We ran HSE06 on the ZnInAlS4 (11-20) surface [R3m] (thickness t = 4.0 Å) and found that its calculated smallest direct gap is 2.701 eV. We ran rev-vdW-DF2 on a neutral B interstitial in Nb [Im-3m] (32-atom cell, from the pure elements) (remark: doubtful: it includes the strain energy of another functional's geometry) and found that its defect formation energy is -0.04 eV. When a sheet of Ga2SeS [R3m] (2-layer slab) is calculated with PBE+D3(BJ), the calculated band gap is 1.68 eV. When In2Al5GaN2As6 [Cm] is calculated with PBE, the mean distance from Ga to its nearest neighbour is 2.010 Å and the mean distance from Al to its nearest neighbour is 2.112 Å.